| formula | symmetry | case | theory | remark | result |
|---|---|---|---|---|---|
| CuAlGe | F-43m | (110) surface, 6.1 Å film | r2SCAN+D3(BJ)-ATM+SOC | - | density of states within about 0.2 eV of the Fermi energy 0.430 states/eV per atom |
| AuCu3-type UAl₃ | - | (111) facet, 4.9 Å thick | DFT (LDA) | not the ground state | density of states within about 0.2 eV of the Fermi energy 1.881 states/eV per atom; spin polarisation near the Fermi level 45.68 %; highest spin magnetic moment among all atomic sites 2.003 μ_B |
| Fe2 Si1 | P3̄m1, trigonal | (112̄0) facet, 7.8 Å thick | SOGGA | - | density of states within about 0.2 eV of the Fermi energy 0.968 states/eV per atom; spin polarisation near the Fermi level -8.06 %; highest spin magnetic moment among all atomic sites 2.463 μ_B |
| Al1 Au2 Ti1 | - | thin film exposing the (110) face, thickness ~9 Å, Tl replacing the outermost Al atoms | DFT-r2SCAN | - | density of states within about 0.2 eV of the Fermi energy 0.665 states/eV per atom |
| Au3 Pd2 Sn2 | C2/m, monoclinic | (010) facet, 5.2 Å thick | DFT-PBEsol | - | density of states within about 0.2 eV of the Fermi energy 0.437 states/eV per atom |
| Fe1 Ni2 | I4₁/amd, tetragonal | (101) facet, 10.3 Å thick | DFT-PBEsol | - | density of states within about 0.2 eV of the Fermi energy 0.901 states/eV per atom; spin polarisation near the Fermi level -67.90 %; highest spin magnetic moment among all atomic sites 3.086 μ_B |
| Cu1 In1 Sn2 | P4/mmm, tetragonal | (110) facet, 11.3 Å thick | AM05 | - | density of states within about 0.2 eV of the Fermi energy 0.487 states/eV per atom |
| Au1 Ge1 La2 | Fm3̄m, cubic | (110) facet, 5.3 Å thick | DFT-HSE06 | doubtful | density of states within about 0.2 eV of the Fermi energy 0.901 states/eV per atom |
| Nb2 Pd1 | Fmmm, orthorhombic | (100) facet, 3.6 Å thick | DFT-PBEsol | - | density of states within about 0.2 eV of the Fermi energy 1.426 states/eV per atom |
| HfTiAuCu | P4mm | - | DFT-r2SCAN | - | density of states within about 0.2 eV of the Fermi energy 0.521 states/eV per atom; mean Fermi velocity ⟨vF⟩ 4.180 10⁵ m/s |
| Pt1 Ta1 | Pmma, orthorhombic | (001) facet, 5.0 Å thick | MVS | - | density of states within about 0.2 eV of the Fermi energy 0.916 states/eV per atom |
| Mg1 Ru2 V1 | P4/mmm, tetragonal | (110) facet, 6.3 Å thick | optB88-vdW | doubtful | density of states within about 0.2 eV of the Fermi energy 1.005 states/eV per atom |
| Al1 Ca4 Zn2 | R3̄m, rhombohedral | - | DFT-PBEsol | - | density of states within about 0.2 eV of the Fermi energy 0.734 states/eV per atom |
| Fe7 Mn1 | Cmmm, orthorhombic | (010) facet, 5.9 Å thick | DFT-PBEsol | doubtful | density of states within about 0.2 eV of the Fermi energy 1.224 states/eV per atom; spin polarisation near the Fermi level -10.72 %; highest spin magnetic moment among all atomic sites 2.584 μ_B |
| B2 Co1 La1 Ru1 | I4̄m2, tetragonal | (100) facet, 5.6 Å thick | DFT-r2SCAN | - | density of states within about 0.2 eV of the Fermi energy 0.569 states/eV per atom |
| Ge2 Mo1 Si4 Ti2 | - | thin film exposing the (001) face, slab thickness of about 13 Å, indexed in the ordered cell, Si atoms nearest the surface replaced with Ni | HSEsol | - | density of states within about 0.2 eV of the Fermi energy 0.567 states/eV per atom |
| NbRh | P4/mmm | - | DFT-r2SCAN | - | density of states within about 0.2 eV of the Fermi energy 0.783 states/eV per atom; mean Fermi velocity ⟨vF⟩ 6.374 10⁵ m/s |
| B1 C1 Co1 Zr1 | P4/nmm, tetragonal | (100) facet, 8.4 Å thick | DFT-HSE06 | - | density of states within about 0.2 eV of the Fermi energy 0.239 states/eV per atom |
| Nb1 W2 | Cmmm, orthorhombic | (100) facet, 9.5 Å thick | DFT-r2SCAN | - | density of states within about 0.2 eV of the Fermi energy 0.826 states/eV per atom |
| Ag1 Al3 Cu1 | I4mm, tetragonal | (110) facet, 4.0 Å thick | DFT-PBEsol | doubtful | density of states within about 0.2 eV of the Fermi energy 0.470 states/eV per atom |
| Ge1 P1 | R3m, rhombohedral | - | PBEsol+D3 | - | density of states within about 0.2 eV of the Fermi energy 0.052 states/eV per atom |
| Cr1 P1 Pd1 | P6̄2m, hexagonal | - | DFT-PBEsol | - | density of states within about 0.2 eV of the Fermi energy 0.402 states/eV per atom; spin polarisation near the Fermi level 54.40 %; highest spin magnetic moment among all atomic sites 2.926 μ_B |
| Pd1 Te5 | P2/m, monoclinic | (100) facet, 15.3 Å thick | DFT-r2SCAN | - | density of states within about 0.2 eV of the Fermi energy 0.500 states/eV per atom |
| HfZrB4 | P6/mmm | (11-20) surface, 7.9 Å film | optB88-vdW | - | density of states within about 0.2 eV of the Fermi energy 0.450 states/eV per atom |